First-principles data

AlVC2 (space group P63mc); PBEsol (remark: doubtful); static k value: 30.7
Ga2In4As3Sb3 (space group Cm, monoclinic); PBE; near-Fermi-level density of states (DOS, window half-width ≈ 0.4 eV): 0.076 states/eV per atom
ordered TiS1.5Se0.5 (space group Cm, monoclinic); PBE+rVV10L (remark: doubtful: it includes the strain energy of another functional's geometry); formation energy per atom: -1.17 eV per atom
IrPtSi2 (space group Pmn21), (100) surface, 5.3 Å film; PBEsol; near-Fermi-level density of states (DOS, window half-width ≈ 0.4 eV): 0.431 states/eV per atom
MgGeN2 (space group P3m1, trigonal), neutral O interstitial (O_i), biaxially strained by +2% in the (0001) plane (ordered-cell indices), supercell of 36 atoms, chemical potentials of the pure elements; LAK (remark: doubtful: it includes the strain energy of another functional's geometry); ΔEf: -0.31 eV
TaTi3Si4 (space group Pmmm); PBEsol; near-Fermi-level density of states (DOS, window half-width ≈ 0.4 eV): 0.589 states/eV per atom
YCuAs2 (space group P4/nmm), (100) surface, 5.8 Å film; PBEsol; work function: 4.38 eV
In4AlP5 (space group R3m); PBEsol (remark: doubtful); static k value: 13.5
PbZnNP (11-20) surface (space group P3m1, trigonal), 5.7 Å thick layer; rVV10; work function: 5.35 eV
YLiNCl (11-20) surface (space group R3m, rhombohedral), 7.0 Å thick layer; PBE; surface energy: 0.94 J/m²
Si2N2O (space group Cmc21), Sb substituting for Si, 1 in 12; PBE+D3(BJ) (remark: doubtful: it includes the strain energy of another functional's geometry); substitution energy E_sub: 6.43 eV
ordered Ge0.5Si0.5O2 (space group P21, monoclinic), N replacing O (NO) (site 1 of 4), sublattice concentration 1/16; MACE-MPA-0+D3(BJ) (machine-learned potential); substitution energy E_sub: 4.83 eV
V2Zr2S3Se5, nanosheet; PBEsol; work function: 5.42 eV
Zn3S2Se (space group P3m1, trigonal), In replacing Zn (InZn) (site 6 of 6), sublattice concentration 1/18; r2SCAN; substitution energy E_sub: 1.96 eV
SnSi5Ge5C (space group Pm, monoclinic), neutral Cu interstitial (Cu_i), 24-atom supercell; PBEsol; near-Fermi-level density of states (DOS, window half-width ≈ 0.4 eV): 0.148 states/eV per atom
Zr2CN (11-20) surface (space group R-3m, rhombohedral), 6.5 Å thick layer; r2SCAN (remark: doubtful); near-Fermi-level density of states (DOS, window half-width ≈ 0.2 eV): 0.467 states/eV per atom
ordered Sn0.75Ge0.25O2 (space group C222, orthorhombic); revTPSS; SnO2–GeO2 mixing energy (I41/amd endmembers as reference): 26.07 meV atom⁻¹
ZnBe3O4 (space group I-42m, tetragonal), ε_biaxial = +0.5%, strain plane (001); SCAN; computed largest energy gap near the Fermi level: 5.064 eV; computed E_LUMO − E_HOMO: 5.064 eV
BiSb5Se3Te6 (space group P1, triclinic); PBE+D3(BJ); unit cell dimension a: 4.208 angstrom; unit-cell edge length b: 10.08 angstrom; c-axis lattice parameter: 11.14 angstrom
Sn2PbGe5Te2Se6 (space group Cm); rVV10; mean Ge–neighbor distance (3 nearest neighbors): 2.705 angstrom; mean Pb–neighbor distance (3 nearest neighbors): 3.022 angstrom
RuB2-type OsB2 (100) surface, 4.3 Å thick layer; PBEsol; near-Fermi-level density of states (DOS, window half-width ≈ 0.2 eV): 0.357 states/eV per atom
Li5NCl2 (11-20) surface (space group R-3m, rhombohedral), 5.4 Å thick layer; r2SCAN; electron affinity χ: 1.24 eV
ordered Sn0.25Si0.75C (space group P3m1, trigonal), As replacing C (AsC) (site 1 of 4), 1 in every 16, with -1.5% equibiaxial strain parallel to (0001) in the ordered crystal's frame; PBEsol; substitution energy E_sub: 3.33 eV
3R-NbSe2 (space group R3m, rhombohedral), nanosheet, layer count 4; LDA (VWN) (remark: doubtful: the k-mesh, or the interpolation on it, may be too coarse); near-Fermi-level density of states (DOS, window half-width ≈ 0.2 eV): 0.881 states/eV per atom